1. Ni2Ga3 on O-terminated diamond(111): DFT-r2SCAN interface energy -2.91 J/m²
2. crystalline Be deposited on a-HfO2, with 4.5 O/nm² at the interface: DFT-r2SCAN (remark: a learned potential made the glass) work function of the parted electrode 4.088 eV, unrelaxed work of separation 2.972 J/m²
3. 1L-phosphorene/1L-SnSe2: r²SCAN+rVV10 with HSE06 band edges (remark: unreliable, as it has next to no gap; this method failed a lab check: barrier for holes) hole barrier from the lower sheet into the upper -0.971 eV
4. InSe (0001) (P63/mmc) covered by BaNb7O9 (001) (P4/mmm): r²SCAN+rVV10 with HSE06 band edges (remark: this method failed a lab check: a barrier's change between two metals on one substrate) electron barrier -0.61 eV, hole barrier 1.74 eV
5. Fm-3m PtSn2(110) on Pmn21 WTe2(001): r²SCAN+rVV10 work of separation 0.37 J/m², shortest distance across 3.57 Å, contact potential -0.14 eV
6. YGe/ZnS (110) metal-semiconductor junction: r²SCAN with HSE06 band edges (remark: this method failed its lab check) electron barrier 0.94 eV, hole barrier 2.42 eV
7. Nb2B3 (010) (Cmcm) covered by Sb (0001) (R-3m): r²SCAN+rVV10 work of separation 2.37 J/m², shortest distance across 2.69 Å, contact potential 0.12 eV
8. TaRuSb (110) (F-43m) covered by GaP (110) (F-43m): r²SCAN+rVV10 work of separation 1.86 J/m², shortest distance across 2.40 Å, interface dipole 0.67 eV
9. Ba2ZnSb2 (110) (Ibam) covered by ZrPtGe (001) (Pnma): r²SCAN+rVV10 (remark: this method failed a lab check: work of separation) work of separation 1.28 J/m²
10. ZnSe (110) (F-43m) covered by LuPd (110) (Pm-3m): r²SCAN+rVV10 shortest distance across 2.48 Å, interface dipole -0.96 eV
11. Cd/Si (111) metal-semiconductor junction: r²SCAN with HSE06 band edges electron barrier 0.83 eV, hole barrier 0.29 eV; vs measured: Cd on Si: Schottky barrier for electrons 0.78 eV (n-type Si, electrochemically deposited polycrystalline metal, I-V)
12. Tb/GaAs (110) metal-semiconductor junction: r²SCAN with HSE06 band edges (remark: this method failed a lab check: a barrier's change between two contacts on one III–V crystal; this method failed a lab check: a barrier's change between two nitrides or other such compounds on Si or Ge; 4f levels left out) electron barrier 0.46 eV, hole barrier 0.76 eV; vs measured: Tb on GaAs: Schottky barrier for electrons 0.75 eV (film, 1e+16 carriers per cm³, MOCVD-grown GaAs, metal deposited in UHV, I-V)
13. I-42d CuInS2(103) on I-42d CuAlS2(103): r²SCAN+rVV10 (remark: not checked against measurements) valence offset (film less substrate) 0.23 eV, conduction offset (film less substrate) -1.67 eV
14. crystalline ScVN2 deposited on a-HfO2, with 7 O/nm² at the interface: DFT-r2SCAN (remark: a learned potential made the glass; this method failed its lab check) effective work function 5.321 eV
15. HfRh/InAs (001) metal-semiconductor junction: r²SCAN with HSE06 band edges (remark: this method failed its lab check) electron barrier -0.42 eV, hole barrier 0.67 eV
16. CrN (100) (Fm-3m) on a CuCrO2 (1-102) (R-3m) substrate: r²SCAN+rVV10 with HSE06 band edges valence offset (film less substrate) 0.56 eV, conduction offset (film less substrate) -1.09 eV
17. RbErS2 (0001) (R-3m) covered by PdTe2 (0001) (P-3m1): r²SCAN+rVV10 (remark: this method failed a lab check: work of separation) work of separation 0.38 J/m²
18. P4/mmm CoPt(100) on R-3m KYS2(10-11): r²SCAN+rVV10 shortest distance across 2.29 Å, interface dipole 1.35 eV
19. LaSc0.75Y0.25O3/LaSc0.5In0.5O3 on LaSc0.5In0.5O3(001): a dielectric-dependent hybrid + spin-orbit coupling (remark: this method failed a lab check: barrier for electrons) electron barrier from the first layer into the second 0.191 eV
20. HfPdSn (110) (F-43m) covered by CdSnAs2 (101) (I-42d): r²SCAN+rVV10 work of separation 1.69 J/m², shortest distance across 2.51 Å, interface dipole 0.13 eV
21. Bi (0001) on a TiSi2 (001) (C49 structure) substrate: r²SCAN+rVV10 work of separation 0.77 J/m², work of adhesion (at most twice the metal's surface energy) 0.62 J/m², contact angle 0 degrees, spacing 2.36 Å
22. junction between Ge and SiGe (40.625% Ge), (001) orientation, at the in-plane lattice constant of Ge: HSE06 + spin-orbit coupling electron barrier from the first layer into the second -0.432 eV, hole barrier from the first layer into the second 0.330 eV, calculated first layer's gap 0.716 eV, calculated second layer's gap 0.614 eV
23. Fm-3m Al(111) on Fm-3m YN(100): r²SCAN+rVV10 shortest distance across 1.97 Å, interface dipole 1.51 eV
24. I-42d ZnGeAs2(100) on Fd-3m Ge(100), fit 2: DFT-HSE06 (remark: this method missed its lab check) valence offset (film less substrate) -0.18 eV, conduction offset (film less substrate) 0.15 eV
25. V3Ir/AlGaSb2 (110) metal-semiconductor junction: DFT-r2SCAN interface energy 0.94 J/m²
26. Zr substituting for Ni at the NiSi(100)/Si(111) interface, 1.3×10¹⁴ per cm²: DFT-HSE06 (remark: another sort of site lies lower; the contact is strongly strained; an idealized interface; the same calculation in r2SCAN failed its lab check) segregation energy (from the interior of NiSi) -1.27 eV
27. GeTe (11-20) (R3m) covered by Ni2Ge (001) (Pnma): r²SCAN+rVV10 with HSE06 band edges (remark: this method failed a lab check: a barrier's change between two metals on one substrate) electron barrier 0.75 eV
28. CdSiAs2 (110) (I-42d) on an AlAs (110) (F-43m) substrate: r²SCAN+rVV10 (remark: not checked against measurements) valence offset (film less substrate) 0.33 eV, conduction offset (film less substrate) -0.23 eV
29. Y3Au2 on CdSe(0001): DFT-r2SCAN interface energy -1.69 J/m²
30. AgMg(110) on Nb2C(0001) (anti-CdI2 structure): r²SCAN+rVV10 work of separation 3.21 J/m², work of adhesion (at most twice the metal's surface energy) 2.18 J/m², contact angle 0 degrees, spacing 2.44 Å
31. LuSi on Si(110), with segregated F: r²SCAN with HSE06 band edges (remark: this method failed its lab check) electron barrier 0.35 eV, hole barrier 0.77 eV
32. junction between AlAsP (6.25% P) and GaAsP (6.25% P), (001) orientation, at the in-plane lattice constant of GaAs: HSE06 + spin-orbit coupling electron barrier from the first layer into the second -0.036 eV, hole barrier from the first layer into the second -0.597 eV, calculated first layer's gap 1.987 eV, calculated second layer's gap 1.354 eV